Simulation summary

K3ScBr6 (P2_1/c) was studied in r2SCAN+rVV10, where its potassium 3p occupation number per atom equals 6.0, its normalized first moment of the occupied K 3p projected density of states about the VBM equals -11.69 eV, its scandium 3d occupation number per atom equals 1.5, its bromine 4p occupation number per atom equals 5.6 and its normalized first moment of the occupied Br 4p projected density of states about the VBM equals -1.00 eV.